crystal  system  functional  remark  energy of the heaped or upright form less the flat-lying form [eV]
W_2 cluster on β-Si₃N₄(101̄0) with 4.5 NH₂ and 4.5 NH groups per nm²  without surface reaction  PBEsol  the same calculation in r2SCAN+rVV10 missed its lab check; may include a change of the surface itself  -0.36
W cluster with 6 atoms on Rh(111)  without surface reaction  r2SCAN+rVV10  this method missed its lab check; a larger cell may hold a lower, longer shape; the program warned about an electronic state; the slab's magnetism may be an artefact  0.59